DFT results

r2SCAN on r2SCAN+rVV10 geometries predicts that a surface O atom (bonded to H and Si, and to B of the adsorbate; donating an H bond to O; 0.2 Å below the adsorbate-free surface's top heavy atom) beside intact adsorbed BCl3 on non-crystalline SiO2 carrying 4.1 OH per nm² of surface (adsorbed at an areal density of 0.69/nm²) (remark: one small patch, and a learned potential made the glass; the surface is metastable, as it has a lower form) has a Bader charge of O (ground state) of -1.56 e and a Bader charge of O (with the core hole, counting its charge) of -0.91 e.